DFT results

Formula & System & Method & Remark & Result \\
\hline
bare W(110) & reaction Hf(NMe2)4 → C8H23HfN4* + H* (by C-H scission; Hf(NMe2)4 = tetrakis(dimethylamido)hafnium) at a full inhibitor layer of hexanethiol (bound by HexSH → C6H13S* + ½ H2; 6.1 per nm²), 1.48 nm² cell & rev-vdW-DF2//r2SCAN+rVV10 & not checked against measurements; from a constrained structure, not a true saddle; the inhibitors move aside, over an unknown barrier & apparent barrier (transition state vs. separated reactants) 10.74 eV; activation barrier from the adsorbed state 11.07 eV; shift of the transition-state energy by the inhibitor, inhibited less uninhibited surface, each at its best site 13.78 eV \\
gaseous MoFCl4 & name: tetrachlorofluoromolybdenum & ωB97M-V without VV10//ωB97X-D3(BJ) & - & electric dipole moment 0.50 D \\
gaseous CH2FBr & name: bromofluoromethane & binary-encounter-Bethe (BEB) theory on Hartree-Fock orbitals with an ωB97M-V threshold & not checked against measurements & total electron ionization cross section at 100 eV 6.95 Å²; total electron ionization cross section at 200 eV 5.62 Å²; total electron ionization cross section at 500 eV 3.37 Å²; total electron ionization cross section at 1000 eV 2.06 Å² \\
2L HfSe2 with antiparallel AbC-AcB stacking order & biaxially strained by +4%, stacking written from the bottom layer up, anion sites capitalized & rev-vdW-DF2 & not checked against measurements; sensitive to the choice of valence shells & distance from the top atomic plane of the lower layer to the bottom atomic plane of the upper layer 3.116 Å \\
amorphous InGaZnO4 of low density (4.75 g/cm³) & O atom (neighbours Ga at 1.86 Å (which has 4 O), Zn at 1.96 Å (4 O), In at 2.10 Å (4 O); 3.12 Å from the defect) at an O vacancy (charge +1; the missing O was bonded to 2 In and 1 Ga; nearest metals Ga at 1.9 Å, In at 2.0 Å, In at 2.5 Å, Ga at 3.3 Å and In at 3.7 Å) & HSE06 on r2SCAN geometries & a learned potential made the glass; this form is never the stable one in HSE06 & local s spin magnetization inside the PAW sphere 0.006 electrons; l = 1 projected spin population in the atom's PAW augmentation sphere 0.055 electrons \\
elementary step OC(O)CC(O)CF2O* + * → CF2C(O)CC(O)O* + O* on Cu(111) & - & harmonic transition-state theory on rev-vdW-DF2 & this method missed its lab check on barriers & log10 of the forward rate constant in s⁻¹ at 200 °C -1.2; log10 of the forward rate constant in s⁻¹ at 300 °C 1.3; log10 of the forward rate constant in s⁻¹ at 400 °C 3.1; log10(k_rev/s⁻¹) at 300 °C, per site at unit coverages 10.7 \\
surface dissociation step NHNH(ad) → 2 NH(ad) on ruthenium(0001) & - & harmonic transition-state theory on RPBE//rev-vdW-DF2 & - & log10 of the forward rate constant in s⁻¹ at 200 °C 6.3; log10 of the forward rate constant in s⁻¹ at 300 °C 7.5; log10 of the forward rate constant in s⁻¹ at 400 °C 8.4; log10(k_rev/s⁻¹) at 300 °C, per site at unit coverages -11.5; log10 of the reaction probability per gas-surface collision at 300 °C 0.0 \\
amorphous Si2N2O with 1.7 NH2, 3.4 OH and 3.4 NH per nm² & RuO4 adsorbed, 1.18 nm² cell, gas at 10 Pa & transition-state theory on HSE06-D3(BJ)//r2SCAN+rVV10 & not checked against measurements; an electron probably moves on adsorption; one patch of a glass that a learned potential made; the slab has a lower form & log10(θ) at adsorption-desorption equilibrium for the intact molecule, 250 °C, reactions ignored -6.8 \\